First-principles data

With r2SCAN, we obtain for the (20-1) surface of Hf<sub>4</sub>CuSi<sub>4</sub> (C2/m, monoclinic) a WF of 4.34 eV. Calculations on the (110) surface of Fe<sub>3</sub>NiSi (P2<sub>1</sub>3, cubic) with r2SCAN yield a WF of 4.58 eV. With r2SCAN, we obtain for the (103) surface of SrMg<sub>5</sub>Sn<sub>2</sub> (Immm, orthorhombic) a WF of 3.94 eV. Calculations on the (10-1) surface of HfTa<sub>3</sub>N<sub>6</sub> (P2<sub>1</sub>/m, monoclinic) with r2SCAN yield a WF of 4.98 eV. With r2SCAN+rVV10, we obtain for the (012) surface of Ho<sub>4</sub>InS<sub>2</sub> (Cmcm, orthorhombic) a WF of 3.74 eV. With r2SCAN, we obtain for the (110) surface of Cr<sub>2</sub>VO<sub>6</sub> (P4<sub>2</sub>/mnm, tetragonal) a WF of 6.12 eV. Calculations on the (010) surface of La2Os (Pnma) with r2SCAN yield a WF of 2.60 eV. Calculations on the (110) surface of Y<sub>5</sub>Au<sub>2</sub> (C2/c, monoclinic) with r2SCAN yield a WF of 3.01 eV. With r2SCAN, we obtain for the (11-20) surface of ZrTi<sub>2</sub> (P6/mmm, hexagonal) a WF of 4.14 eV. Calculations on the (100) surface of Sc6Au5Cd (Cmmm) with r2SCAN yield a WF of 3.77 eV. With r2SCAN, we obtain for the (331) surface of Hf<sub>2</sub>NbAl (Fm-3m, cubic) a WF of 4.04 eV. With r2SCAN, we obtain for the (130) surface of Zr3GaO (Cmcm) a WF of 3.76 eV. Calculations on the (101) surface of MnCo<sub>2</sub>Ga<sub>4</sub> (P4/mmm, tetragonal) with r2SCAN yield a WF of 4.28 eV. Calculations on the (010) surface of MAB phase Mn<sub>2</sub>AlB<sub>2</sub> (Cmmm, orthorhombic) with r2SCAN yield a WF of 3.99 eV. Calculations on the (11-1) surface of GdNi<sub>2</sub>B<sub>2</sub> (C2/c, monoclinic) with r2SCAN yield a WF of 2.64 eV. With r2SCAN, we obtain for the (101) surface of MoRu<sub>2</sub> (C2/m, monoclinic) a WF of 4.52 eV. Calculations on the (201) surface of LaCoAs<sub>2</sub> (P4/nmm, tetragonal) with r2SCAN yield a WF of 3.84 eV. Calculations on the (0001) surface of Hf<sub>2</sub>Fe<sub>3</sub>Si (P6<sub>3</sub>/mmc, hexagonal) with r2SCAN+rVV10 yield a WF of 3.77 eV. Calculations on the (111) surface of ZrAsS (P4/nmm, tetragonal) with r2SCAN+rVV10 yield a WF of 3.81 eV. Calculations on the (211) surface of MnAu (P4/mmm, tetragonal) with r2SCAN yield a WF of 4.18 eV. With r2SCAN, we obtain for the (110) surface of Fe<sub>3</sub>Ir<sub>2</sub> (C2/m, monoclinic) a WF of 3.96 eV. With r2SCAN, we obtain for the (111) surface of V<sub>4</sub>Mn<sub>3</sub>Os (Pmmm, orthorhombic) a WF of 4.26 eV. Calculations on the (101) surface of Sc<sub>2</sub>Ni<sub>2</sub>Pb (Cmmm, orthorhombic) (spin-restricted) with r2SCAN yield a WF of 3.81 eV. With r2SCAN, we obtain for the (010) surface of Zr<sub>3</sub>Co (Cmcm, orthorhombic) a WF of 3.79 eV. With r2SCAN, we obtain for the (021) surface of Gd<sub>3</sub>Os (Pnma, orthorhombic) a WF of 2.89 eV. Calculations on the (10-11) surface of Nb<sub>2</sub>FeAl<sub>3</sub> (P6<sub>3</sub>/mmc, hexagonal) with r2SCAN yield a WF of 4.25 eV. Calculations on the (130) surface of Cr3CAs (Cmcm) with r2SCAN yield a WF of 4.50 eV. With r2SCAN, we obtain for the (100) surface of Na<sub>5</sub>GaGe<sub>2</sub> (Ibam, orthorhombic) a WF of 2.14 eV. With r2SCAN, we obtain for the (312) surface of W<sub>2</sub>B (I4/mcm, tetragonal) a WF of 4.57 eV. With r2SCAN+rVV10, we obtain for the (11-20) surface of GeTe<sub>2</sub> (P-3m1, trigonal) a WF of 5.13 eV. With r2SCAN, we obtain for the (151) surface of Mn<sub>2</sub>Pd<sub>3</sub> (Cmcm, orthorhombic) a WF of 4.61 eV. With r2SCAN, we obtain for the (011) surface of Ca2PtSi2 (Immm) a WF of 2.81 eV.